gaseous SiH(NEt2)2, name: bis(diethylamido)hydridosilicon by binary-encounter-Bethe (BEB) theory on G0W0 levels//ωB97X-D3(BJ) (remark: not checked against measurements) => total electron-impact ionization cross section at 50 eV 31.4 Å², total electron-impact ionization cross section at 70 eV 32.9 Å², total electron-impact ionization cross section at 100 eV 31.7 Å², total electron-impact ionization cross section at 200 eV 24.8 Å², total electron-impact ionization cross section at 500 eV 14.4 Å², total electron-impact ionization cross section at 1000 eV 8.66 Å²
gaseous Fe(CO)4(PMe3), name: tetracarbonyl(trimethylphosphine)iron by binary-encounter-Bethe (BEB) theory on Hartree-Fock orbitals with an ωB97M-V threshold (remark: not checked against measurements; its ionization threshold is unsure) => total electron-impact ionization cross section at 50 eV 21.3 Å², total electron-impact ionization cross section at 70 eV 23.8 Å², total electron-impact ionization cross section at 100 eV 24.3 Å², total electron-impact ionization cross section at 200 eV 20.7 Å², total electron-impact ionization cross section at 500 eV 12.9 Å², total electron-impact ionization cross section at 1000 eV 8.05 Å²
gaseous P(iPr)3, name: triisopropylphosphine by binary-encounter-Bethe (BEB) theory on Hartree-Fock orbitals with an ωB97M-V threshold (remark: not checked against measurements) => total electron-impact ionization cross section at 50 eV 26.4 Å², total electron-impact ionization cross section at 70 eV 27.8 Å², total electron-impact ionization cross section at 100 eV 26.9 Å², total electron-impact ionization cross section at 200 eV 21.1 Å², total electron-impact ionization cross section at 500 eV 12.2 Å², total electron-impact ionization cross section at 1000 eV 7.37 Å²
gaseous Mg(NHMe)(NEtMe), name: (ethylmethylamido)(methylamido)magnesium by binary-encounter-Bethe (BEB) theory on Hartree-Fock orbitals with an ωB97M-V threshold (remark: not checked against measurements) => total electron-impact ionization cross section at 50 eV 17.9 Å², total electron-impact ionization cross section at 70 eV 18.8 Å², total electron-impact ionization cross section at 100 eV 18.2 Å², total electron-impact ionization cross section at 200 eV 14.3 Å², total electron-impact ionization cross section at 500 eV 8.31 Å², total electron-impact ionization cross section at 1000 eV 5.02 Å²
gaseous ScEt3, name: triethylscandium by binary-encounter-Bethe (BEB) theory on Hartree-Fock orbitals with an ωB97M-V threshold (remark: not checked against measurements) => total electron-impact ionization cross section at 50 eV 20.6 Å², total electron-impact ionization cross section at 70 eV 21.5 Å², total electron-impact ionization cross section at 100 eV 20.8 Å², total electron-impact ionization cross section at 200 eV 16.2 Å², total electron-impact ionization cross section at 500 eV 9.43 Å², total electron-impact ionization cross section at 1000 eV 5.69 Å²
gaseous ZrCpF, name: (cyclopentadienyl)fluorozirconium by binary-encounter-Bethe (BEB) theory on G0W0 levels//ωB97X-D3(BJ) (remark: not checked against measurements) => total electron-impact ionization cross section at 50 eV 17.7 Å², total electron-impact ionization cross section at 70 eV 18.6 Å², total electron-impact ionization cross section at 100 eV 18.0 Å², total electron-impact ionization cross section at 200 eV 14.3 Å², total electron-impact ionization cross section at 500 eV 8.46 Å², total electron-impact ionization cross section at 1000 eV 5.15 Å²
gaseous Cr(CO)5(CNMe), name: pentacarbonyl(methyl isocyanide)chromium by binary-encounter-Bethe (BEB) theory on Hartree-Fock orbitals with an ωB97M-V threshold (remark: not checked against measurements; its ionization threshold is unsure) => total electron-impact ionization cross section at 50 eV 19.4 Å², total electron-impact ionization cross section at 70 eV 21.8 Å², total electron-impact ionization cross section at 100 eV 22.4 Å², total electron-impact ionization cross section at 200 eV 19.3 Å², total electron-impact ionization cross section at 500 eV 12.1 Å², total electron-impact ionization cross section at 1000 eV 7.58 Å²
gaseous Ga(SiH3), name: (silyl)gallium by binary-encounter-Bethe (BEB) theory on G0W0 levels//ωB97X-D3(BJ) (remark: not checked against measurements) => total electron-impact ionization cross section at 50 eV 9.18 Å², total electron-impact ionization cross section at 70 eV 9.04 Å², total electron-impact ionization cross section at 100 eV 8.32 Å², total electron-impact ionization cross section at 200 eV 6.26 Å², total electron-impact ionization cross section at 500 eV 3.69 Å², total electron-impact ionization cross section at 1000 eV 2.29 Å²
gaseous NbOF, name: fluorooxoniobium by binary-encounter-Bethe (BEB) theory on G0W0 levels//ωB97X-D3(BJ) (remark: not checked against measurements) => total electron-impact ionization cross section at 50 eV 7.37 Å², total electron-impact ionization cross section at 70 eV 7.98 Å², total electron-impact ionization cross section at 100 eV 8.01 Å², total electron-impact ionization cross section at 200 eV 6.76 Å², total electron-impact ionization cross section at 500 eV 4.19 Å², total electron-impact ionization cross section at 1000 eV 2.60 Å²
gaseous Ru(allyl)(cod), name: (allyl)(1,5-cyclooctadiene)ruthenium by binary-encounter-Bethe (BEB) theory on G0W0 levels//ωB97X-D3(BJ) (remark: not checked against measurements) => total electron-impact ionization cross section at 50 eV 37.5 Å², total electron-impact ionization cross section at 70 eV 38.9 Å², total electron-impact ionization cross section at 100 eV 37.4 Å², total electron-impact ionization cross section at 200 eV 29.3 Å², total electron-impact ionization cross section at 500 eV 17.0 Å², total electron-impact ionization cross section at 1000 eV 10.3 Å²
gaseous W(CO)4(PMe3), name: tetracarbonyl(trimethylphosphine)tungsten by binary-encounter-Bethe (BEB) theory on G0W0 levels//ωB97X-D3(BJ) (remark: not checked against measurements) => total electron-impact ionization cross section at 50 eV 30.6 Å², total electron-impact ionization cross section at 70 eV 32.5 Å², total electron-impact ionization cross section at 100 eV 31.9 Å², total electron-impact ionization cross section at 200 eV 25.6 Å², total electron-impact ionization cross section at 500 eV 15.2 Å², total electron-impact ionization cross section at 1000 eV 9.29 Å²
gaseous Ru(CO)3, name: tricarbonylruthenium by binary-encounter-Bethe (BEB) theory on G0W0 levels//ωB97X-D3(BJ) (remark: not checked against measurements) => total electron-impact ionization cross section at 50 eV 14.3 Å², total electron-impact ionization cross section at 70 eV 15.5 Å², total electron-impact ionization cross section at 100 eV 15.6 Å², total electron-impact ionization cross section at 200 eV 13.0 Å², total electron-impact ionization cross section at 500 eV 8.01 Å², total electron-impact ionization cross section at 1000 eV 4.95 Å²